First-principles data

Q: What does r2SCAN give for CrN3Na3 [Cmc21, no. 36]?
A: The theoretical band gap is 0.72 eV.

Q: What does HSE06 give for AuGeS3Y [Cmcm, no. 63]?
A: The theoretical band gap is 1.35 eV.

Task: estimate the HSE06 result for CFe3Ge [Cmcm, no. 63].
Answer: theoretical band gap 0.00 eV

Q: What does HSE06 give for Mo3Se4Te4W [P3m1, no. 156]?
A: The theoretical band gap is 0.63 eV.

Task: estimate the HSE06 result for Br2Ca2Cu2O4Yb [I4/mmm, no. 139].
Answer: theoretical band gap 0.00 eV

Q: What does r2SCAN give for CaPd4Al3 [R-3m]?
A: The theoretical band gap is 0.00 eV.

Q: What does r2SCAN give for In2MnPd5 [Fmmm, no. 69]?
A: The theoretical band gap is 0.00 eV.

Task: estimate the HSE06 result for bismuth oxytelluride (Bi2O2Te) [I4/mmm, no. 139].
Answer: theoretical band gap 0.30 eV

Q: What does HSE06 give for C28H34 [P-1, no. 2]?
A: The theoretical band gap is 3.86 eV.

Task: estimate the r²SCAN+rVV10 result for O2PtRb4 [R-3m, no. 166].
Answer: theoretical band gap 1.25 eV

Q: What does HSE06 give for Cu2Mg3P4Zn2 [P-3m1, no. 164]?
A: The theoretical band gap is 0.15 eV.

Task: estimate the HSE06 result for Ac2Cu2O5 [C2/m, no. 12].
Answer: theoretical band gap 2.81 eV

Q: What does r2SCAN give for BaIn3Sn [Imm2, no. 44]?
A: The theoretical band gap is 0.00 eV.

Task: estimate the r2SCAN result for CCo3In [Pm-3m, no. 221].
Answer: theoretical band gap 0.00 eV

Task: estimate the HSE06 result for Al2CaO7Sb2 [R32, no. 155].
Answer: theoretical band gap 4.31 eV

Task: estimate the HSE06 result for full-Heusler Pd2SnTi.
Answer: theoretical band gap 0.00 eV

Task: estimate the r²SCAN+rVV10 result for AcCs3La2Se6 [C2/m, no. 12].
Answer: theoretical band gap 2.54 eV

Q: What does HSE06 give for HgK3Np2O9 [P-3m1, no. 164]?
A: The theoretical band gap is 2.08 eV.

Task: estimate the HSE06 result for Ba2Mn2S5 [C2/m, no. 12].
Answer: theoretical band gap 0.82 eV

Task: estimate the HSE06 result for F5FeGa [C2/m, no. 12].
Answer: theoretical band gap 3.78 eV

Q: What does HSE06 give for meridianiite (MgSO4·11H2O)?
A: The theoretical band gap is 7.10 eV.

Q: What does HSE06 give for C6H16Ag2Cl4N2 [P21/c]?
A: The theoretical band gap is 4.48 eV.

Task: estimate the HSE06 result for Ba2CaCr2F14 [P2/c, no. 13].
Answer: theoretical band gap 2.94 eV

Q: What does r2SCAN give for Ca2N4NpSr [Imma, no. 74]?
A: The theoretical band gap is 1.05 eV.

Task: estimate the HSE06 result for AsCa2NZn [P21/m, no. 11].
Answer: theoretical band gap 1.45 eV

Task: estimate the HSE06 result for cobalt metastannate (CoSnO3) [R-3, no. 148].
Answer: theoretical band gap 2.76 eV

Task: estimate the GW (G0W0@r²SCAN) result for AlSe3Si [P-31m, no. 162].
Answer: theoretical band gap 2.93 eV

Task: estimate the r²SCAN+rVV10 result for Ba2Br2Te [P-3m1, no. 164].
Answer: theoretical band gap 3.21 eV

Task: estimate the r2SCAN result for AgAsRhSr [P4/nmm, no. 129].
Answer: theoretical band gap 0.00 eV

Task: estimate the r²SCAN+rVV10 result for PaS8Sc3Tl3 [R-3m, no. 166].
Answer: theoretical band gap 0.28 eV

Q: What does HSE06 give for F12Na6Pt [P-1, no. 2]?
A: The theoretical band gap is 2.12 eV.

Task: estimate the r2SCAN result for La2Ni5Si4 [Fmmm, no. 69].
Answer: theoretical band gap 0.00 eV